First-principles data

| Formula | Space group | Case | Functional | Remark | Partial charge on argon from Bader analysis [e] | Volume of the Ar atom's Bader basin [Å3] |
|---|---|---|---|---|---|---|
| MoN | Pnma | Ar trapped at a vacancy of Mo, Ar next to 6 N and 8 Mo | r2SCAN | - | -0.10 | 13.5 |
| Ru2Al3 | I4/mmm | argon trapped by the ruthenium vacancy, Ar coordination: 9 Al + 5 Ru | r2SCAN | - | -0.37 | 16.4 |
| ruthenium oxide (RuO2) | P42/mnm | argon trapped by the ruthenium vacancy, Ar adjacent to 6 O | r2SCAN | run without spin, though r2SCAN would give the crystal moments | 0.19 | 15.9 |